- KNa3Ba2Sn2O8 in P1: DFT-PBEsol mean distance from Na to its 5 nearest neighbours 2.456 Å
- K3NaBa2Sn2O8 in P1: DFT-PBEsol mean distance from Na to its 5 nearest neighbours 2.572 Å